Computed values

At the DFT-r2SCAN level, an O atom (bonded to 2 In, 1 Ga and 1 Zn; 2.52 Å from the defect) at an O vacancy holding one H (charge +1; as H on metal; the missing O was bonded to 2 In, 1 Ga and 1 Zn; nearest metals Ga at 2.0 Å, In at 2.3 Å, Zn at 2.3 Å, In at 2.4 Å and Zn at 3.3 Å) in InGaZnO₄ in the amorphous phase (remark: not checked against measurements; a learned potential made the glass; without the cell's charged background, about 0.2 eV higher per unit of positive charge; with the core hole its sign may differ) shows an initial-state O 1s binding-energy shift (relative to its element's mean in the defect-free film) of 0.55 eV and an initial-state O 1s binding-energy shift (relative to the same atom without the defect) of 0.21 eV.